## CsLi2Sb (Pmmn)
r²SCAN-L results
remark: doubtful
hole mass (harmonic mean over directions): 0.413 m_e